Simulation summary

With PBE, we obtain for niobium a K_0 of 171 GPa. When it is measured, the bulk modulus is 170.3 GPa (bcc, polycrystal, 298 K).

Calculations on Al3N2P (P3m1) with PBE yield a K_0 of 124 GPa.